DFT results

[PET-MAD-S 1.6 (machine-learned potential)] ordered PbSn₂Se₁.₅Te₁.₅ (P2/m, #10), -1.2% (001) biaxial strain: volume = 30.5 Å³/atom
[DFT-PBE] CaTaNb₂O₆ (Amm2, #38) (remark: doubtful: it includes the strain energy of another functional's geometry): formation energy = -2.30 eV/atom
[PET-OMat-S (machine-learned potential)] Al₃PAs₂ (C222, #21): formation energy = -0.53 eV/atom
[DFT-PBE] ZrWN2O2 (Cm): mean distance from the N site to its first shell of neighbours = 2.082 Å
[MACE-MPA-0 (machine-learned potential)] CoNi₃Si₈ (Pm3̄m, #221): volume = 13.3 Å³/atom
[DFT-PBEsol] Zr2CN (P4/mmm), +1.5% uniaxial strain along [100]: lowest optical phonon at the zone centre (negative if imaginary) = 212.4 cm⁻¹
[PBE+D3(BJ)] Nb2S2TeSe (R3m), +0.75% biaxial strain in the (0001) plane: strain normal to the (0001) plane = -0.172 %
[AM05] ordered AlP₀.₅As₀.₅ (P4̄m2, #115): volume = 21.7 Å³/atom